Within hybrid DFT (HSE06), the Sb_B defect in zinc blende boron phosphide (F4̄3m, #216) (1 in 27) (remark: doubtful: it includes the strain energy of another functional's geometry) is found to have a substitution energy E_sub of 7.2 eV.
The Hg_Al defect (site 4 of 6) in GaAl₆P₆Sb (Cm, #8) (1 in 18) was studied in PBEsol+D3 (remark: doubtful: it includes the strain energy of another functional's geometry), where its substitution energy E_sub equals 0.7 eV.
Ni substituting for Pt in PtAl8 (I4/mmm) (1 in 8) was studied in DFT (PBEsol), where its substitution energy E_sub equals 1.1 eV.
Within PET-OMat-S (machine-learned potential), Bi substituting for Sn in MgGa2SnN4 (I-42m) (1 in 4) is found to have a substitution energy E_sub of 2.5 eV.
Within vdW-DF2, the Br_Se defect in NbSn₄S₈Se₂ (P3̄m1, #164) (1 in 6) (remark: doubtful: it includes the strain energy of another functional's geometry) is found to have a substitution energy E_sub of -0.8 eV.
Within HSE06+D3(BJ), the Pb_Sn defect in SnZrNb₂S₈ (P3m1, #156) (1 in 4) (remark: doubtful: it includes the strain energy of another functional's geometry) is found to have a substitution energy E_sub of 1.8 eV.
Ru substituting for Ir in Mn2IrRhCo2Al2 (P-4m2) (1 in 4) was studied in r2SCAN+rVV10, where its substitution energy E_sub equals 0.9 eV.
A vanadium substitutional on tantalum in A15 Ta₃Au (Pm3̄n, #223) (1 in 24) was studied in optB88-vdW (remark: doubtful: it includes the strain energy of another functional's geometry), where its substitution energy E_sub equals 0.0 eV.
Within DFT-LDA, the Cl_F defect (2-fold site) in CaAg₅F₈ (I4̄, #82) (1 in 16) (remark: doubtful: it includes the strain energy of another functional's geometry) is found to have a substitution energy E_sub of 0.9 eV.
Within hybrid DFT (HSE06), the Fe_Pd defect in Ti₂IrPdCu₂Al₂ (P4̄m2, #115) (1 in 4) (remark: doubtful: it includes the strain energy of another functional's geometry) is found to have a substitution energy E_sub of 2.5 eV.
N substituting for O (4-fold site) in Ti3O4 (I4/mmm) (1 in 20) was studied in DFT (PBEsol), where its substitution energy E_sub equals 2.2 eV.
Within DFT (r2SCAN), the B_N defect (site 1 of 2) in Ti₈CN₃ (P4̄m2, #115) (1 in 6) is found to have a substitution energy E_sub of 3.8 eV.
Within vdW-DF, the Sr_Cs defect in Cs₂VCl₄Br₂ (I4/mmm, #139) (1 in 8) (remark: doubtful: it includes the strain energy of another functional's geometry) is found to have a substitution energy E_sub of -2.1 eV.
Si substituting for Ni in 2H-BaNiO3 (P63/mmc) (1 in 6) was studied in DFT (PBEsol), where its substitution energy E_sub equals -5.8 eV.
The As_Si defect (site 2 of 4) in HfTi₄Mo₃Si₈ (Pmm2, #25) (1 in 16) was studied in MS-B86bl (remark: doubtful: it includes the strain energy of another functional's geometry), where its substitution energy E_sub equals 0.2 eV.
Within DFT (PBEsol), the Sn_Sb defect (5-fold site) in Sr₂MgIr₄Sb₃ (P4̄m2, #115) (1 in 12) is found to have a substitution energy E_sub of 0.1 eV.